First-principles data

crystal, space group, case, method, result
MgAg3, Cmmm, -, PBE, E_form -0.13 eV/atom
InGa2As3, P3m1, -, PBEsol, atomic volume 24.5 Å3/atom
D023 ZrAl3, -, at 2.5 GPa, r2SCAN, relative volume variation -2.137 %
PtNi3Si4, Pm, -0.5% biaxial strain in the (001) plane, MACE-MPA-0 (machine-learned potential), atomic volume 12.9 Å3/atom